Simulation summary

Ge1 Se1 Sn1 Te1 (R3m, #160) was studied in r2SCAN+rVV10 (remark: doubtful: it includes the strain energy of another functional's geometry), where its formation energy per atom equals -0.23 eV/atom.
the (100) Al4 Ga1 Sb5 surface (Imm2, #44) (film thickness 6.5 Å) was studied in PBE+D3(BJ), where its ionization potential equals 4.72 eV.
Within PET-OMat-S (machine-learned potential), N3 Nb1 Ta2 (P6̄, #174) is found to have a formation energy per atom of -1.14 eV/atom.
Within DFT-PBEsol, the (010) B1 In1 N4 Sc2 surface (Cm, #8) (film thickness 6.9 Å) (remark: doubtful: the cells may differ in a second way, such as a distortion that only some of them made, so their differences needn't come from the stated change) is found to have a surface energy σ of 0.68 J m⁻².
Within PBE+D3(BJ), a 2D sheet of 3R-MoSSe (R3m, #160) (layer count 2) is found to have a cleavage energy Ecl of 0.61 J m⁻².
A Rb_Cs⁰ center in Cs1 H2 Rb1 (R3̄m, #166) (28-atom simulation cell, with respect to the elemental phases) was studied in revPBE (remark: doubtful: it includes the strain energy of another functional's geometry), where its defect formation enthalpy ΔHf equals -0.11 eV.
Within DFT-PBEsol, a Ga_Li⁰ center (next to 7 Ga and 7 Li) in Ga2 Li3 (R3̄m, #166) (supercell of 35 atoms) is found to have an electronic DOS in a window of about ±0.4 eV centered on the Fermi energy of 0.197 states/eV per atom.
The (11-20) surface of B2NP (R3m) (5.8 Å film) was studied in DFT-PBEsol, where its electron affinity (EA) equals 4.27 eV.